Simulation summary

With B2GP-PLYP-D3(BJ)//ωB97X-D3(BJ), we obtain for the gas-phase dissociation Sn(OH)(dmamp) → Sn(OH) + dmamp (dmamp: 1-dimethylamino-2-methyl-2-propoxo) (remark: not checked against measurements) a bond dissociation energy at 0 K of 4.42 eV. With r²SCAN-D4//ωB97X-D3(BJ), we obtain for the gas-phase dissociation GeMe2(iPr) → GeMe(iPr) + CH3 (remark: not checked against measurements) a bond dissociation energy at 0 K of 2.10 eV. Calculations on the gas-phase dissociation C5Me5 → C9H12 (SMILES CC1=C(C)C(C)=C(C)[C]1) + CH3 (parent molecule: pentamethylcyclopentadienyl radical) with CCSD(T)//ωB97X-D3(BJ) (remark: not checked against measurements) yield a bond dissociation energy at 0 K of 4.46 eV. With PBE0-D3(BJ)//ωB97X-D3(BJ), we obtain for the gas-phase dissociation WO2(OH)(OtBu) → WO(OH)(OtBu) + O (remark: not checked against measurements) a bond dissociation energy at 0 K of 6.97 eV. With PBE0-D3(BJ)//ωB97X-D3(BJ), we obtain for the gas-phase dissociation ZrCl(NMe2)2 → Zr(NMe2)2 + Cl (remark: not checked against measurements; a ground state's spin is unsure) a bond dissociation energy at 0 K of 5.45 eV. Calculations on the dissociation of SiHBr into SiH and Br in the gas phase with r²SCAN-D4//ωB97X-D3(BJ) (remark: not checked against measurements) yield a bond dissociation energy at 0 K of 3.78 eV. With ωB97M-V//ωB97X-D3(BJ), we obtain for the gas-phase dissociation GaMe2(OMe) → GaMe(OMe) + CH3 (remark: not checked against measurements) a bond dissociation energy at 0 K of 3.19 eV. With ωB97M-V//ωB97X-D3(BJ), we obtain for the gas-phase dissociation HfCl4(SMe2) → HfCl4 + Me2S (remark: not checked against measurements) a bond dissociation energy at 0 K of 0.78 eV. With r²SCAN-D4//ωB97X-D3(BJ), we obtain for the gas-phase dissociation AlMe3(NHMe2) → AlMe3 + HNMe2 (remark: not checked against measurements) a bond dissociation energy at 0 K of 1.19 eV. Calculations on the gas-phase dissociation Pd(allyl)H → PdH + allyl with PBE0-D3(BJ)//ωB97X-D3(BJ) (remark: not checked against measurements) yield a bond dissociation energy at 0 K of 2.04 eV. Calculations on the gas-phase dissociation Fe(C4H6)(CO)2 → Fe(CO)2 + 1,3-C4H6 (ligand: butadiene) with B2GP-PLYP-D3(BJ)//ωB97X-D3(BJ) (remark: not checked against measurements; a ground state's spin is unsure; spin-contaminated) yield a bond dissociation energy at 0 K of 1.49 eV. With ωB97M-V//ωB97X-D3(BJ), we obtain for the gas-phase dissociation Hf(NMe2)3(OiPr) → Hf(NMe2)3 + OiPr (remark: not checked against measurements) a bond dissociation energy at 0 K of 5.42 eV. Calculations on the gas-phase dissociation SiMe2F2 → SiMe2F + F with PBE0-D3(BJ)//ωB97X-D3(BJ) (remark: not checked against measurements) yield a bond dissociation energy at 0 K of 6.75 eV. Calculations on the gas-phase dissociation P(O)H2 → P(O)H + H with CCSD(T)//ωB97X-D3(BJ) (remark: not checked against measurements) yield a bond dissociation energy at 0 K of 2.00 eV. With ωB97M-V//ωB97X-D3(BJ), we obtain for the dissociation of MnOCl into MnCl and O in the gas phase (remark: not checked against measurements; spin-contaminated) a bond dissociation energy at 0 K of 4.04 eV. With B2GP-PLYP-D3(BJ)//ωB97X-D3(BJ), we obtain for vapor-phase MoCl(CO)<sub>3</sub> splitting into neutral MoCl(CO)<sub>2</sub> and CO fragments (remark: not checked against measurements; a ground state's spin is unsure) a bond dissociation energy at 0 K of 2.12 eV. With B2GP-PLYP-D3(BJ)//ωB97X-D3(BJ), we obtain for the gas-phase dissociation Ge(iPr)Cl3 → GeCl3 + iPr (remark: not checked against measurements) a bond dissociation energy at 0 K of 3.19 eV. Calculations on the gas-phase dissociation Si(OMe)3(OtBu) → Si(OMe)2(OtBu) + OCH3 with PBE0-D3(BJ)//ωB97X-D3(BJ) (remark: not checked against measurements) yield a bond dissociation energy at 0 K of 5.03 eV. Calculations on the gas-phase dissociation MnBr(CO)5 → Mn(CO)5 + Br with ωB97M-V//ωB97X-D3(BJ) (remark: not checked against measurements) yield a bond dissociation energy at 0 K of 2.87 eV. Calculations on the dissociation of GeCl<sub>2</sub>(NH<sub>2</sub>) into GeCl(NH<sub>2</sub>) and Cl in the gas phase with ωB97M-V//ωB97X-D3(BJ) (remark: not checked against measurements) yield a bond dissociation energy at 0 K of 1.88 eV. Calculations on the gas-phase dissociation Hf(NMe2)3(OH) → Hf(NMe2)2(OH) + NMe2 with PBE0-D3(BJ)//ωB97X-D3(BJ) (remark: not checked against measurements) yield a bond dissociation energy at 0 K of 3.91 eV. Calculations on the gas-phase dissociation CuCl(OH) → Cu(OH) + Cl with PBE0-D3(BJ)//ωB97X-D3(BJ) (remark: not checked against measurements; the double hybrid and the other functionals disagree) yield a bond dissociation energy at 0 K of 3.29 eV. Calculations on the gas-phase dissociation InH2(hmds) → InH(hmds) + H (hmds: bis(trimethylsilyl)amido) with ωB97M-V//ωB97X-D3(BJ) (remark: not checked against measurements) yield a bond dissociation energy at 0 K of 2.99 eV. With ωB97M-V//ωB97X-D3(BJ), we obtain for the gas-phase dissociation GeH2Me2 → GeH2Me + CH3 (remark: not checked against measurements) a bond dissociation energy at 0 K of 3.36 eV.